{"formula": "Sc2Cu2S2TeSe", "sg": "Cm", "xc": "MACE-MPA-0 (machine-learned potential)", "V/N [Å³ per atom]": 21.2}